First-principles data

Ru5Al2In [Cmmm] was studied in r2SCAN, where its density of states within about 0.2 eV of the Fermi level equals 0.530 states/eV per atom, its spin polarisation near the Fermi level equals -4.59 % and its largest spin moment on one atom equals 1.582 μB.
Hf4Zr2CoBi2 [Amm2] was studied in r2SCAN, where its density of states within about 0.2 eV of the Fermi level equals 0.633 states/eV per atom.
Within HSE06, Mg6BiSbN [F-43m] (+1% biaxial strain in the (001) plane) is found to have a density of states within about 0.2 eV of the Fermi level of 0.344 states/eV per atom.
Fe3Sn2 [R-3m] was studied in r2SCAN, where its density of states within about 0.2 eV of the Fermi level equals 0.488 states/eV per atom, its spin polarisation near the Fermi level equals -19.59 % and its largest spin moment on one atom equals 2.465 μB. Experimentally, it has an ordered moment of 2.02 μB (rhombohedral, for Fe, 4.2 K).
Hf7Mo [I4/mmm] (at the lattice parameters of Ta7Mo) was studied in OFR2, where its density of states within about 0.2 eV of the Fermi level equals 1.261 states/eV per atom.
InAlNSb [P3m1] was studied in vdW-DF3-opt1, where its density of states within about 0.2 eV of the Fermi level equals 0.292 states/eV per atom.
Within HSE06, ordered W1.5Mo1.5Ni [P4mm] (strained +3% in shear between [001] and [110]) is found to have a density of states within about 0.2 eV of the Fermi level of 0.626 states/eV per atom, an energy relative to the unstrained cell of 5.295 meV/atom and a shear stress of 4.101 GPa.
Within HSE06, Y4Pd3Pt [P4/mmm] is found to have a density of states within about 0.2 eV of the Fermi level of 0.397 states/eV per atom.